Computed values

TASK predicts that missing O atom with 2 F atoms added, near the boundary of amorphous SiO2 on amorphous InGaZnO4 (0.3 angstroms inside the SiO2 (amorphous) from interface 1) (remark: one site in one model; shallow levels aren't counted) has a stable charge across the gap of amorphous InGaZnO4 of 0.00 e. HSE06 predicts that Cl-decorated O vacancy near the interface of amorphous Al2O3 on amorphous InGaZnO4 (2.4 angstroms inside the InGaZnO4 (amorphous) from interface 1) (remark: one site in one model; shallow levels aren't counted) has a stable charge across the gap of amorphous InGaZnO4 of 1 e. HSE06 predicts that H-decorated O vacancy near the interface of amorphous HfO2 on amorphous InGaZnO4 (0.0 angstroms inside the HfO2 (amorphous) from interface 1) (remark: one site in one model; shallow levels aren't counted; the passivant doesn't stay bonded at the defect; includes a wider rearrangement of the stack; its depth differs with its charge) has a stable charge across the gap of amorphous InGaZnO4 of 3 e.